Computed values

| crystal | system | functional | remark | result |
|---|---|---|---|---|
| atomic hydrogen on Rh(100) | 15.5 H/nm² adlayer (9 per cell), weakest-bound atom in its most stable position, in the presence of the other adatoms | rev-vdW-DF2 | - | smallest of the three hydrogen vibration frequencies in the rigid-lattice approximation 533 cm^-1; wavenumber ν̃ of the second highest of three localised hydrogen vibrations in a static lattice 1084 cm^-1; ν_max(H) (highest of 3 modes, fixed host) 1330 cm^-1 |
| transition state for inward diffusion of H at CoSi₂(110) with mixed Co/Si termination | adsorbed hydrogen at 9.9 atoms per nm² (8 per cell), only the most loosely bound atom going subsurface, between its most favorable sites on the surface and at most 2.15 Å below it | rev-vdW-DF2 | rough, as the saddle is mainly a motion of other atoms; the saddle leads to a state with another adatom moved | ν⊥(H) (lower of two modes perpendicular to the path, fixed host) 596 cm^-1; H vibrational frequency (higher of two transverse modes, frozen lattice) 1780 cm^-1 |
| Si-terminated C49-TiSi₂(021) with subsurface interstitial H | axes a < c < b, 1.2 H atoms/nm², most stable site up to 2.37 Å deep | rev-vdW-DF2 | the real surface would probably be partly covered by its own adatoms | smallest of the three hydrogen vibration frequencies in the rigid-lattice approximation 503 cm^-1; wavenumber ν̃ of the second highest of three localised hydrogen vibrations in a static lattice 1107 cm^-1; ν_max(H) (highest of 3 modes, fixed host) 1189 cm^-1 |
| atomic H on the stepped Ir(211) surface | the most weakly bound atom of an adsorbed layer of 15.1 H atoms/nm² (11 per cell), with the others left on the surface, most stable site | rev-vdW-DF2 | - | smallest of the three hydrogen vibration frequencies in the rigid-lattice approximation 612 cm^-1; wavenumber ν̃ of the second highest of three localised hydrogen vibrations in a static lattice 929 cm^-1; ν_max(H) (highest of 3 modes, fixed host) 1449 cm^-1 |